| Compound | Symmetry | System | Method | Remark | Result |
|---|---|---|---|---|---|
| In5P4As | R-3m | - | r2SCAN+SOC | doubtful: it includes the strain energy of another functional's geometry | heat of formation -0.11 eV per atom |
| Al7As4Sb3 | R3 | - | DFT-PBEsol | - | lowest zone-center optical phonon frequency (negative if imaginary) 74.39 1/cm; orientationally averaged electronic relative permittivity εr,∞ 10.82; zero-frequency electronic refractive index (directional average) 3.290 |
| CdSr2H6 | I4/mmm | - | TPSSh | - | calculated band gap 1.46 eV |
| Mn2RhIr5Zr8 | Cm | - | DFT-PBEsol | - | net magnetization 0.29 μB per atom |
| B2ClBr5 | Pm | - | HSE06+D3 | doubtful: two programs disagree under rev-vdW-DF2 | lattice constant b 7.196 angstrom |
| GaTl3Ni4Mn4Nb4 | P-43m | - | DFT-PBEsol | not the ground state | lowest zone-center optical phonon frequency (negative if imaginary) 50.79 1/cm |
| Si7Ge2Sn5 | R3m | at a pressure of 2 GPa | DFT-r2SCAN | - | volumetric strain -2.748 % |
| AlPt7 | Fm-3m | ε = +3% along [111], all other strain components zero | DFT-r2SCAN | - | calculated band gap 0.00 eV |